First-principles data

compound	symmetry	system	theory	remark	result
YPt₂Al₃	P3̄m1	neutral interstitial nitrogen atom (Nᵢ), supercell of 54 atoms	BEEF-vdW	-	density of states within about 0.4 eV of the Fermi level 0.364 states/eV per atom
Sr₂Cu₄GeAs₃	C222	hafnium-for-strontium substitution (HfSr), substituted fraction x = 1/6	WC	-	density of states within about 0.4 eV of the Fermi level 0.234 states/eV per atom
Hf6PdCu	C2/m	-	PBEsol	-	density of states within about 0.4 eV of the Fermi level 0.840 states/eV per atom
MgFeC₂O₆	R3̄	aluminum-for-iron substitution (AlFe), substituted fraction x = 1/4	HSE12	-	density of states within about 0.4 eV of the Fermi level 0.078 states/eV per atom; spin polarisation near the Fermi level -99.72 %; net spin moment of the cell 11 μB; largest spin moment on one atom 3.469 μB
PtNi₄	I4/m	-	vdW-DF-C09	-	density of states within about 0.4 eV of the Fermi level 1.531 states/eV per atom; spin polarisation near the Fermi level -54.23 %; largest spin moment on one atom 0.639 μB
La₂Pt₄AuSn₃	P4̄m2	neutral platinum monovacancy (VPt) (site 3 of 3), supercell of 30 atoms	PBEsol	-	density of states within about 0.4 eV of the Fermi level 0.617 states/eV per atom
Ag₅Cu	Amm2	lithium-for-copper substitution (LiCu), substituted fraction x = 1/6	LDA	-	density of states within about 0.4 eV of the Fermi level 0.276 states/eV per atom
CmO₂	Fm3̄m	-	LDA+U	doubtful	density of states within about 0.4 eV of the Fermi level 0.536 states/eV per atom; spin polarisation near the Fermi level 99.82 %